Calculated properties

r²SCAN on HSE06 geometries run on 4H-SiC, Be substituting for Si, 4H polytype, charge -1, spin 1/2, on the hexagonal site of Si, about Cs symmetry, nucleus: C with 1 Be at 1.83 Å and 3 Si at 1.84 to 1.85 Å, 3.23 Å from the atom with the most spin finished: net spin on the atom (in its Voronoi cell) = 0.032 electrons
PBEsol on HSE06 geometries run on monoclinic HfO2, complex formed by W substituting for Hf and a missing O atom, charge +1, spin 1/2, on the O site with 4 Hf at a mean 2.20 Å, about C1 symmetry, nucleus: Hf with 6 O at 2.04 to 2.20 Å, 3.4 Å from the atom with the most spin finished: net spin on the atom (in its Voronoi cell) = -0.007 electrons